Q: What does rev-vdW-DF2 give for the (111) facet of NiSi₂ (nickel disilicide) (Fm3̄m) (15.6 Å thick)?
A: The E_vac − EF is 4.83 eV.
Experimentally, NiSi2 (Fm-3m) has a work function of 5.03 eV.

Q: What does PET-OMat-S (machine-learned potential) give for PbMgSe2 (R-3m)?
A: The ΔHf is -0.87 eV atom⁻¹.

Task: estimate the optB88-vdW result for the (010) GeSc₂Se₂Te₂ surface (Imm2) (8.6 Å thick).
Answer: E_vac − E_CBM 4.10 eV

Q: What does HSE06 hybrid DFT give for the (001) surface of TiGe2O6 (C2) (17.3 Å film)?
A: The ionisation energy is 9.57 eV.